First-principles data

Q: What does HSE06 give for CuGe2As3 (Cc)?
A: The computed electronic gap between occupied and empty levels is 0.186 eV.

Q: What does N12 give for neutral v_{In} (next to 1 N) in ordered In1.5Ga0.5NAs (Cm) (simulation box of 48 atoms)?
A: The computed electronic gap between occupied and empty levels is 0.000 eV.

Q: What does DSH give for Si_{P} (next to 1 Al and 3 In) in ordered In0.25Al0.75P0.5As0.5 (R3m) (sublattice concentration 1/8)?
A: The computed electronic gap between occupied and empty levels is 0.000 eV.

Task: estimate the PBEsol result for As substituting for Sb (site 3 of 4) in HgGa4Sb4Te (R3m) (1 in 16).
Answer: computed electronic gap between occupied and empty levels 0.000 eV

Task: estimate the HSE06 result for Cr substituting for Sn in L12 Pd3Sn (Pm-3m) (1 in 8) (remark: doubtful: the moment doesn't fit the electron count, so bands are partly filled on this k-mesh).
Answer: computed electronic gap between occupied and empty levels 0.000 eV, cell spin magnetic moment 3.753 μB and largest single-site spin moment (m_max) 3.700 μB

Task: estimate the HSE06 result for Mo substituting for Pt (site 3 of 3) in PtS (P42/m) (1 in 16).
Answer: computed electronic gap between occupied and empty levels 0.531 eV, cell spin magnetic moment 4 μB and largest single-site spin moment (m_max) 2.970 μB

Task: estimate the HSE06 result for černýite (SnCdCu2S4).
Answer: computed electronic gap between occupied and empty levels 1.105 eV

Q: What does TPSSh give for neutral Ga_{In} (next to 4 Sb) in ordered In0.8Ga0.2As0.4Sb0.6 (I-4m2) (simulation box of 30 atoms)?
A: The computed electronic gap between occupied and empty levels is 0.089 eV.